Formula & Space group & Method & Elastic stiffness constant C11 [GPa] & Elastic stiffness constant C12 [GPa] & Elastic stiffness constant C13 [GPa] & Elastic stiffness constant C33 [GPa] & Elastic stiffness constant C44 [GPa] \\
\hline
hexagonal Rh1 Si3 Y2 & P6/mmm & r2SCAN meta-GGA & 262 & 86.2 & 60.0 & 130 & 59.7 \\